gas-phase dissociation Et2O⁺ → OEt⁺ (rearranged) + C2H5, parent molecule: diethyl ether | ωB97M-V//ωB97X-D3(BJ) (remark: not checked against measurements) | dissociation energy at 0 K: 0.46 eV
gas-phase dissociation SiH(OMe)⁺ → SiH⁺ + OCH3 | ωB97M-V//ωB97X-D3(BJ) (remark: not checked against measurements) | dissociation energy at 0 K: 3.96 eV
gas-phase dissociation AlMe(NH2)⁺ → AlMe + NH2⁺ | ωB97M-V//ωB97X-D3(BJ) (remark: not checked against measurements) | dissociation energy at 0 K: 7.71 eV
reaction NH2Cl⁺(g) → NH2⁺(g) + Cl(g) | ωB97M-V//ωB97X-D3(BJ) (remark: not checked against measurements) | dissociation energy at 0 K: 4.20 eV
gas-phase reaction MoF5(SH)⁻ → MoF5⁻ + SH | ωB97M-V//ωB97X-D3(BJ) (remark: not checked against measurements; far from the other functionals) | dissociation energy at 0 K: 1.99 eV
gas-phase dissociation AlMe2(NiPr2)⁻ → AlMe2⁻ + NiPr2 | ωB97M-V//ωB97X-D3(BJ) (remark: not checked against measurements; the ion is at best metastable) | dissociation energy at 0 K: 2.82 eV
the gas-phase dissociation NEtMe2⁺ → (CH3)2NCHCH3⁺ + H, parent molecule: ethyldimethylamine | ωB97M-V//ωB97X-D3(BJ) (remark: not checked against measurements) | dissociation energy at 0 K: 1.34 eV
gas-phase fragmentation [Ru(CO)4(OH2)]⁺ → [Ru(CO)3(OH2)]⁺ + CO | ωB97M-V//ωB97X-D3(BJ) (remark: not checked against measurements; far from the other functionals) | dissociation energy at 0 K: 0.88 eV
gas-phase dissociation Ru(CO)4(NCMe)⁺ → Ru(CO)4 + MeCN⁺, NCMe: acetonitrile | ωB97M-V//ωB97X-D3(BJ) (remark: not checked against measurements) | dissociation energy at 0 K: 6.28 eV
gas-phase dissociation Mo(tBu)F5⁺ (in loosely held pieces) → Mo(tBu)F4 + F⁺ | ωB97M-V//ωB97X-D3(BJ) (remark: not checked against measurements) | dissociation energy at 0 K: 13.52 eV
F⁺ elimination from SnF(OH)⁺ in vacuum to yield Sn(OH) | ωB97M-V//ωB97X-D3(BJ) (remark: not checked against measurements) | dissociation energy at 0 K: 12.52 eV
loss of neutral N2 from gas-phase Cu(N2)⁺ to give Cu⁺ | ωB97M-V//ωB97X-D3(BJ) (remark: not checked against measurements) | dissociation energy at 0 K: 1.00 eV
reaction AlH(SH)⁺(g) → Al(SH)⁺(g) + H(g) | ωB97M-V//ωB97X-D3(BJ) (remark: not checked against measurements) | dissociation energy at 0 K: 3.18 eV
the gas-phase dissociation IrH2⁻ → IrH⁻ + H | ωB97M-V//ωB97X-D3(BJ) (remark: not checked against measurements; a ground state's spin is unsure) | dissociation energy at 0 K: 2.62 eV
gas-phase dissociation tBuNH2⁺ → (CH3)2CNH2⁺ + CH3, parent molecule: tert-butylamine | ωB97M-V//ωB97X-D3(BJ) (remark: not checked against measurements) | dissociation energy at 0 K: 0.12 eV
the gas-phase dissociation CH2SH⁺ → H2CS⁺ + H, parent molecule: sulfanylmethyl radical | ωB97M-V//ωB97X-D3(BJ) (remark: not checked against measurements) | dissociation energy at 0 K: 3.63 eV
loss of I⁻ from gaseous RhOI⁻ to give RhO | ωB97M-V//ωB97X-D3(BJ) (remark: not checked against measurements) | dissociation energy at 0 K: 2.27 eV
gas-phase dissociation Fe(acac)2⁻ → Fe(acac)⁻ + acac, acac: acetylacetonato | ωB97M-V//ωB97X-D3(BJ) (remark: not checked against measurements; spin-contaminated) | dissociation energy at 0 K: 4.34 eV
gas-phase dissociation ZnEt(OEt)⁺ → ZnEt⁺ + OEt | ωB97M-V//ωB97X-D3(BJ) (remark: not checked against measurements; a structure keeps a stray imaginary mode) | dissociation energy at 0 K: 1.81 eV
gas-phase dissociation BMe2(StBu)⁻ → BMe(StBu)⁻ + CH3 | ωB97M-V//ωB97X-D3(BJ) (remark: not checked against measurements; the ion is at best metastable) | dissociation energy at 0 K: 3.08 eV
gas-phase dissociation MoCpMe(CO)3⁻ (rearranged) → MoCp(CO)3 + CH3⁻ | ωB97M-V//ωB97X-D3(BJ) (remark: not checked against measurements) | dissociation energy at 0 K: 2.64 eV
OsF⁻(g) → Os⁻(g) + F(g) | ωB97M-V//ωB97X-D3(BJ) (remark: not checked against measurements; includes a large, rough spin-orbit shift) | dissociation energy at 0 K: 5.22 eV
gas-phase dissociation Ni(CO)2(thf)⁻ (in loosely held pieces) → Ni(CO)2⁻ + THF, thf: tetrahydrofuran | ωB97M-V//ωB97X-D3(BJ) (remark: not checked against measurements; the double hybrid and the other functionals disagree) | dissociation energy at 0 K: 0.31 eV
gas-phase dissociation RuCpMe(CO)2⁺ → RuCpMe(CO) + CO⁺ | ωB97M-V//ωB97X-D3(BJ) (remark: not checked against measurements) | dissociation energy at 0 K: 8.48 eV